According to r2SCAN on HSE06 geometries, Mn incorporated on the Si sublattice in zincblende SiGe (an ordered alloy, charge +1, spin 1, about Td symmetry, nucleus: Mn with 4 Ge at 2.51 Å, part of the defect and with the most spin) (remark: not checked against measurements; may be spin-contaminated) has a quadrupole coupling eQVzz/h of ⁵⁵Mn of 0.00 MHz.
According to r2SCAN on HSE06 geometries, Mn incorporated on the Ti sublattice in antiferrodistortive strontium titanate (charge -1, spin 2, about C1 symmetry, nucleus: Mn with 6 O at 1.92 to 2.10 Å, part of the defect and with the most spin) (remark: not checked against measurements; some of the distortion may be the host's own) has a quadrupole coupling eQVzz/h of ⁵⁵Mn of -50.1 MHz.